Calculated properties

We ran r2SCAN+rVV10 on the reaction RuO4 → RuO4* (between the inhibitors) at a full inhibitor layer of 1-hexyne (bound by BuCCH → C6H9* + ½ H2; 5.6 per nm²) on clean TiN(100) surface (in-plane cell area 1.78 nm²) (remark: not checked against measurements; its electronic state is in doubt; the adsorbed precursor is ionized, so this holds only at about one per cell; the inhibitors move aside, over an unknown barrier; the top may be a constrained point on the way into the layer) and found that its activation energy from the adsorbed state is 0.13 eV.
When the reaction O-H* + LaCp3 → O-La(C5H5)2* + CpH (LaCp3 = tris(cyclopentadienyl)lanthanum) at a full inhibitor layer of butanethiol (bound by BuSH + OH* → C4H9S* + H2O; 3.3 per nm²) on amorphous HfO2 with 6.7 OH per nm² (1.19 nm² cell, gas at 10 Pa) is calculated with transition-state theory on r2SCAN+rVV10 (remark: not checked against measurements; one patch of a glass that a learned potential made; the inhibitors move aside, over an unknown barrier; with estimated vibrations), the E<sub>a</sub>(from adsorbed state, 250 °C) in the Arrhenius rate law is 1.88 eV, the log10 of the pre-exponential factor for the reaction from the adsorbed state in s⁻¹ at 250 °C is 13.1, the log10(k/s⁻¹) from the adsorbed state at 250 °C is -5.0, the base-10 logarithm of the reverse rate coefficient in s⁻¹ at 250 °C is 9.8 and the log10 γ (γ = reaction probability per collision) at 250 °C is -12.5.
When the reaction HfCp(OMe)3 → C8H13HfO3* + H* (by C-H scission; HfCp(OMe)3 = (cyclopentadienyl)trimethoxohafnium) at a full inhibitor layer of acetic acid (bound by AcOH → C2H3O2* + ½ H2; 7.4 per nm²), less one molecule per cell, on bare W(110) (1.48 nm² cell, gas at 10 Pa) is calculated with transition-state theory on rev-vdW-DF2//r2SCAN+rVV10 (remark: not checked against measurements; with estimated vibrations), the E<sub>a</sub>(from adsorbed state, 250 °C) in the Arrhenius rate law is 1.70 eV and the log10(k/s⁻¹) from the adsorbed state at 250 °C is -9.3.
When the reaction O-H* + Ru(acac)2(CO)2 → O-Ru(acac)(CO)2* + Hacac (Ru(acac)2(CO)2 = bis(acetylacetonato)dicarbonylruthenium) at a full inhibitor layer of (dimethylamino)trimethylsilane (bound by SiMe3(NMe2) + H* → SiC3H9* + C2H7N; 0.7 per nm²) on model SiOCH: methylated a-SiO<sub>2</sub>, 2.8 Si-CH<sub>3</sub> nm⁻², 1.4 OH nm⁻² (in-plane cell area 1.45 nm²) is calculated with r2SCAN+rVV10 (remark: not checked against measurements; from a constrained structure, not a true saddle; one patch of a glass that a learned potential made; the slab may have a lower form; the top may be a constrained point on the way into the layer), the saddle-point energy relative to the isolated reactants is 0.78 eV and the shift of the transition-state energy by the inhibitor, inhibited less uninhibited surface, each at its best site is 0.48 eV.
When the reaction MoCl5 → MoCl4* + Cl* at a full inhibitor layer of (dimethylamino)dimethyl(3,3,3-trifluoropropyl)silane (bound by SiMe2(C2H4CF3)(NMe2) + H* → SiC5H10F3* + C2H7N; 1.8 per nm²) on amorphous Al2O3 with 7.2 OH per nm² (1.11 nm² cell, gas at 10 Pa) is calculated with transition-state theory on optB88-vdW//r2SCAN+rVV10 (remark: not checked against measurements; a product has no bond to the surface, and might desorb; a surface atom is drawn up, over an unknown barrier; an unconfirmed saddle; one patch of a glass that a learned potential made; other bonds change too; the slab has a lower form; with estimated vibrations), the base-10 logarithm of the reverse rate coefficient in s⁻¹ at 400 °C is 0.2.
When the reaction [C6H6N]* + MoO2Cl2 → Cl* + [C6H6N]MoO2Cl at a full inhibitor layer of aniline (bound by aniline → C6H6N* + ½ H2; 3.9 per nm²) on Mo(110)-(2×1)-O (0.5 ML, threefold hollow sites) (in-plane cell area 1.82 nm²) is calculated with rev-vdW-DF2//r2SCAN+rVV10 (remark: not checked against measurements), the ΔE, separated reactants → adsorbed products is -0.25 eV and the reaction energy including product desorption, relative to the separated reactants is 0.14 eV.
When the reaction [C2H4S2]H* + Hf(NMe2)4 → [C2H4S2]Hf(NMe2)3* + HNMe2 (Hf(NMe2)4 = tetrakis(dimethylamido)hafnium) at a full inhibitor layer of 1,2-ethanedithiol (bound by ethanedithiol → C2H5S2* + ½ H2; 3.2 per nm²), less one molecule per cell, on bare Ru(0001) (1.57 nm² cell, gas at 10 Pa) is calculated with transition-state theory on r2SCAN+rVV10 (remark: not checked against measurements; with estimated vibrations), the log10(k<sub>des</sub>/s⁻¹) of the gaseous product at 250 °C is 11.1 and the log10 γ (γ = reaction probability per collision) at 250 °C is -1.8.
We ran transition-state theory on optB88-vdW//r2SCAN+rVV10 on the reaction C4H9S* + H2O → BuSH + OH* at a full inhibitor layer of butanethiol (bound by BuSH + OH* → C4H9S* + H2O; 4.1 per nm²) on amorphous MoO<sub>3</sub> surface bearing 4.1 OH groups per square nanometer, a model of the native oxide on Mo metal (cell footprint 1.46 nm², gas pressure set to 10 Pa) (remark: r2SCAN+rVV10 missed its lab check on layers' densities and losses; an upper limit; from a constrained structure, not a true saddle; one patch of a glass that a learned potential made; the loss may only thin the layer; with estimated vibrations) and found that its log10(net TOF / s⁻¹) at 150 °C, without competing reactions is -7.4, its log10(net TOF / s⁻¹) at 250 °C, without competing reactions is -5.4, its log10(net TOF / s⁻¹) at 350 °C, without competing reactions is -4.0 and its log10(net TOF / s⁻¹) at 450 °C, without competing reactions is -2.9.
When HfCl4 adsorbed on a full inhibitor layer of acetic acid (bound by AcOH → C2H3O2* + ½ H2; 6.7 per nm²) on bare Cu(111) (1.48 nm² cell) is calculated with transition-state theory on optB88-vdW//r2SCAN+rVV10 (remark: not checked against measurements; the inhibitors move aside, over an unknown barrier; with estimated vibrations), the log10 of the rate coefficient for molecular desorption in s⁻¹ at 250 °C is 8.4 and the log10 of the rate coefficient for molecular desorption in s⁻¹ at 350 °C is 9.7.
We ran transition-state theory on HSE06-D3(BJ)//r2SCAN+rVV10 on the reaction Ge-H* + HfCl4 → Ge-HfCl3* + HCl on dimerized Ge(100)-(2×1) surface saturated with one H atom per dimer atom (cell footprint 1.28 nm², gas pressure set to 10 Pa) (remark: r2SCAN+rVV10 missed its lab check on sticking probabilities; with estimated vibrations) and found that its log10(net TOF / s⁻¹) at 150 °C, without competing reactions is -8.1, its log10(net TOF / s⁻¹) at 250 °C, without competing reactions is -6.4, its log10(net TOF / s⁻¹) at 350 °C, without competing reactions is -5.3 and its log10(net TOF / s⁻¹) at 450 °C, without competing reactions is -4.4.
We ran r2SCAN+rVV10 on the reaction MoOCl4 → MoOCl4 (which only trades Cl with the surface, and is left with no bond to it) on dimerized Si(100)-(2×1) surface saturated with one Cl atom per dimer atom (in-plane cell area 1.18 nm²) (remark: a product has no bond to the surface, and might desorb) and found that its length of the new Cl-Si bond in the product is 2.06 Å.
We ran ωB97M-V//r2SCAN+rVV10 on the reaction O-H* + MoCp2H2 → O-MoH(C5H5)2* + H2 (MoCp2H2 = bis(cyclopentadienyl)dihydridomolybdenum) on amorphous Ta2O5 with 4.7 OH per nm² (1.27 nm² cell) (remark: r2SCAN+rVV10 missed its lab check on barriers; a lower path may exist; a structure isn't fully relaxed; one patch of a glass that a learned potential made; the slab has a lower form) and found that its activation energy from the adsorbed state is 1.57 eV and its saddle-point energy relative to the isolated reactants is 0.07 eV.
We ran r2SCAN+rVV10 on the reaction MoCl5 → MoCl4* + Cl* at a full inhibitor layer of butanethiol (bound by BuSH → C4H9S* + ½ H2; 5.4 per nm²) on bare Pt(111) (1.67 nm² cell) (remark: not checked against measurements; an unconfirmed saddle; includes a rearrangement of the surface; the adsorbed precursor is ionized, so this holds only at about one per cell; the inhibitors move aside, over an unknown barrier) and found that its activation energy from the adsorbed state is 2.03 eV.